Calculated properties

PBEsol run on cesium potassium sulfide (CsKS) in P4/nmm, tetragonal finished: hole conductivity effective mass (directional harmonic mean) = 1.599 m0, G_VRH = 7.80 GPa, Young's modulus E in the Hill approximation = 20.50 GPa, elastic tensor component C11 = 30.85 GPa, elastic tensor component C12 = 6.80 GPa
GAM run on CsSrCO3F in P-6m2 (remark: doubtful) finished: hole conductivity effective mass (directional harmonic mean) = 2.131 m0
PBEsol run on sodium molybdenum indium fluoride (NaMoIn2F6) in Fm-3m, cubic (remark: doubtful) finished: hole conductivity effective mass (directional harmonic mean) = 7.233 m0
PBEsol run on BeCd3SeTe3 in R3m, rhombohedral finished: hole conductivity effective mass (directional harmonic mean) = 0.182 m0
PBEsol run on cesium bismuth telluride (CsBiTe2) in R3m, rhombohedral (remark: doubtful) finished: hole conductivity effective mass (directional harmonic mean) = 1.555 m0
r²SCAN run on SrAl2Te4 in P4/nbm finished: hole conductivity effective mass (directional harmonic mean) = 0.573 m0
PBEsol run on Al3PAsSb in Cm, monoclinic (remark: doubtful) finished: hole conductivity effective mass (directional harmonic mean) = 0.401 m0
AM05 run on CaZnSiTe4 in I-4, tetragonal (remark: doubtful) finished: hole conductivity effective mass (directional harmonic mean) = 1.463 m0
LDA run on MgZnSb2O7 in C2, monoclinic (remark: doubtful) finished: hole conductivity effective mass (directional harmonic mean) = 2.442 m0
r²SCAN+rVV10 run on PbCu2SiSe2Te2 in C2, monoclinic finished: hole conductivity effective mass (directional harmonic mean) = 0.905 m0
r²SCAN run on magnesium beryllium zinc selenide (MgBe2Zn2Se5) in R3m, rhombohedral finished: hole conductivity effective mass (directional harmonic mean) = 0.423 m0
mBEEF run on Ba4MgS5 in R-3m finished: hole conductivity effective mass (directional harmonic mean) = 1.061 m0